First-principles data

- tetragonal CdPtW (space group P4/nmm, no. 129): HISS (remark: without LO-TO splitting) top zone-centre optical mode 233 cm-1
- tetragonal AlB₄N₅ (space group I4̄, no. 82), ε_biax = +3% in the (001) plane: r²SCAN strain energy per atom 23.80 meV/atom, ⟨σ∥⟩ (tension positive) 18.65 GPa